{"formula": "initially bare anatase TiO2(101), after adsorbing 7.8 HBr per nm²", "case": "1.16 nm² cell", "xc": "rev-vdW-DF2//r2SCAN+rVV10", "remark": "a rebuilt layer, which a real surface needn't reach", "shift of the vacuum level from the unmodified surface (against the potential deep in the slab) [eV]": 0.80}
{"formula": "clean Cu(111)", "case": "C atom (bonded to 3 H and N; one of 2 alike) of intact adsorbed 1,3-dimethylimidazol-2-ylidene, coverage 1.14 per nm²", "xc": "r2SCAN ΔSCF on r2SCAN+rVV10 geometries", "remark": "not checked against measurements", "initial-state part of the C 1s shift (relative to C bonded to 3 H and N in gaseous IMe, after adding the adsorbate-free surface's work function) [eV]": 1.78}
{"formula": "SrAu2", "sg": "Imma", "case": "r2SCAN structure, axes a < b < c", "xc": "GGA-PBEsol", "mean Fermi velocity [×10⁵ m/s]": 8.47}
{"formula": "gas-phase reaction CH3CHCHC(CH3)O → CH3C(O)CHCHCH2 + H", "xc": "PBE0-D3(BJ)", "remark": "not checked against measurements", "reaction enthalpy at 298 K [kJ/mol]": 337.4, "reaction entropy at 298 K and 1 bar [J/(mol K)]": 116}
{"formula": "gas-phase dissociative ionization e⁻ + ZrCpMe → ZrMe + Cp⁺ + 2 e⁻", "xc": "r2SCAN-D4//ωB97X-D3(BJ)", "remark": "not checked against measurements; a ground state's spin is unsure", "thermochemical threshold energy at 0 K [eV]": 12.67}
{"formula": "anatase cell of 8 TiO₂ units with calcium replacing 1 of the titanium atoms and 2 H in the interstices", "case": "lowest arrangement found, stress-free, space group P1, the ideal anatase cell's axes a ≤ b", "xc": "GGA-PBEsol", "remark": "not checked against measurements; includes local shifts around the defects", "mean polar displacement of Ti along a [Å]": 0.003, "mean polar displacement of Ti along b [Å]": 0.039, "mean polar displacement of Ti along c [Å]": 0.045}
{"formula": "InGaZnO4", "sg": "P2/m", "case": "Al on Ga's site next to interstitial F, Ga and Zn ordered in rows, charge 0, spin 1/2, about C1 symmetry, nucleus: Ga with 4 O at 1.83 to 1.87 Å, 1.83 Å from the atom with the most spin", "xc": "PBEsol on HSE06 geometries", "remark": "the isotropic part lacks core polarization", "isotropic ⁶⁹Ga hyperfine coupling a [MHz]": -68.4, "axial ⁶⁹Ga hyperfine coupling b (A∥ = a + 2b) [MHz]": -0.94}
{"formula": "monoclinic HfO2", "sg": "P21/c", "case": "Br on O's site, in its lowest form at each charge", "xc": "DD-r2SCAN", "remark": "not checked against measurements", "transition level above valence band (+3/+1) [eV]": 1.21, "pressure coefficient of the transition level's height above the valence band (+3/+1) [meV/GPa]": -18, "pressure coefficient of the transition level's depth below the conduction band (+3/+1) [meV/GPa]": 26}